Calculated properties

gaseous CH3CH2NCH2, 10 Pa in 100 Pa of N2 by unimolecular rate theory on ωB97M-V//PBE0-D3(BJ) (remark: this method missed its lab check on main-group rates; faster routes may be missing) => common logarithm of the upper bound to the total one-step unimolecular thermal decomposition rate in s⁻¹ at 100 °C -23.1, common logarithm of the upper bound to the total one-step unimolecular thermal decomposition rate in s⁻¹ at 200 °C -14.3, common logarithm of the upper bound to the total one-step unimolecular thermal decomposition rate in s⁻¹ at 300 °C -8.7, common logarithm of the upper bound to the total one-step unimolecular thermal decomposition rate in s⁻¹ at 400 °C -4.9, conservative (lower-bound) decomposition temperature, total one-step unimolecular rate of 0.01 s⁻¹ 510 °C